1. hydroxylated α-cristobalite SiO$_2$(101) (single silanols, 4.9 OH/nm²), reaction O-WF5* + iPrOH → O-WF4(OiPr)* + HF (co-reactant's ligand exchange; following O-H* + WF6 → O-WF5* + HF; the grafted W is bonded to one O of the surface), 1.63 nm² cell: HSE06-D3(BJ)//r2SCAN+rVV10 (remark: r2SCAN+rVV10 missed its lab check on barriers) activation barrier (from the adsorbed state) 1.13 eV, transition-state energy (relative to the separated reactants) 0.18 eV, reverse barrier (from the adsorbed products) 0.84 eV